## AlCo₂Fe₂ (R3̄m, No. 166), (0001)-oriented surface, slab thickness = 12.3 Å
PBEsol results
work function Φ: 4.18 eV

## In₄Pd₂YLa (Amm2, No. 38), (010)-oriented surface, slab thickness = 4.6 Å
PBEsol results
work function Φ: 3.92 eV